DFT results

- Sr3SnSe3S in R3m: r2SCAN+rVV10 calculated band gap 0.9 eV
- monoclinic Be2Br4S3Se3Sn3 in #10: DD-r2SCANH with spin-orbit coupling calculated band gap 2.3 eV